First-principles data

compound  space group  case  method  remark  result
a regular O atom near the interface of amorphous HfO2 on amorphous In3GaZn2O8  -  2.5 Å into the amorphous In3GaZn2O8 from interface 1, total charge +1, reaction: O-H → H on another O, sought towards the channel's middle  HSE06 + transition-state theory with a kT/h prefactor  one path at one site in one model; not checked against measurements  log10 of the ZPE-corrected reverse rate constant in s⁻¹ at 125 °C 3.8; log10 of the ZPE-corrected reverse rate constant in s⁻¹ at 400 °C 7.8
Ti2Rh  I4/mmm  r2SCAN structure  r2SCAN + Boltzmann transport with a constant relaxation time  this method missed its lab check on Hall coefficients for a constant mean free path  low-field ordinary Hall constant at 295 K for a field applied along the a direction (positive if hole-like) -0.596 ×10⁻¹⁰ m³/C; ordinary weak-field Hall coefficient at 295 K with the field along the c axis (negative for electron-like carriers) 4.45 ×10⁻¹⁰ m³/C; orientationally averaged weak-field ordinary Hall coefficient at 295 K 1.08 ×10⁻¹⁰ m³/C
first intermediate in the aqueous cleavage of the Si-N bond of SiF3-NHSiH3 (a cluster model of silicon nitride) by water  -  3 further explicit waters, in pure water, associative path; at this point: adduct  B3LYP-D4/C-PCM  -  silicon–nitrogen separation along the bond to the leaving group 1.711 angstrom; length of the new Si-O bond 1.732 angstrom; angle between the newly formed bond and the leaving-group bond 124 °
Si44N62H26 supercell representing amorphous SiN:H with 20 at% H  -  reaction Si-N + NH3 → Si-NH2 + H-N of one molecule with one Si-N bond, on average for 3 bonds taken as representative  rev-vdW-DF2 on r2SCAN+rVV10 geometries  the same calculation in r2SCAN+rVV10 missed its lab check on reaction energies; the glass is a bond-switching model; at some sites the attacked bond doesn't fully break  reaction energy ΔE referenced to the isolated molecule and the bare glass, negative if favorable 2.40 eV